Compound	Symmetry	Case	Functional	Result
zinc-blende technetium mononitride	-	-	HSE06 with spin-orbit coupling	calculated Eg 0.2 eV
YCoC2	Amm2	-	r2SCAN	ΔEf -0.4 eV/atom
RhTa13O34	P-1	-	the Bethe-Salpeter equation (on r²SCAN's bands)	BSE binding energy of the lowest singlet exciton 1.395 eV; splitting between the lowest singlet and the first non-dark singlet 954 meV; exciton singlet–triplet splitting 452.7 meV
Na₂MgBi₂	P4/nmm, tetragonal	-	r²SCAN+rVV10	transport spin polarisation Pt (negative for minority spin) 0.00 %; rms group velocity of electrons at the Fermi energy 10.64 10⁵ m/s; lowest intraband plasma frequency over all polarization directions 0.34 eV; ρλ product 33.5 10⁻¹⁶ Ω m²; ρλ along the best axis 22.5 10⁻¹⁶ Ω m²; ωp,a 5.28 eV
CuPt-type In₀.₅Ga₀.₅P	-	bands: hse06, direction: fastest, kelvin: 300, field: 20, length: 50	ensemble Monte Carlo (on r²SCAN's valleys corrected by HSE06)	average electron velocity over the first 50 nm at 20 kV/cm 1.92 10⁷ cm/s; electron mobility parallel to the electric field (Monte Carlo) 3800 cm2/V·s
Ca₂Pd₃Zn	R3̄m, rhombohedral	-	r2SCAN	volume per atom 19 Å^3/atom
MgGe₃Te₄	Cm, monoclinic	-	r²SCAN+rVV10	magnetic moment per atom 0.0 Bohr magnetons per atom
BeSiPON₃	P2₁/m, monoclinic	-	r2SCAN	volume per atom 9 Å^3/atom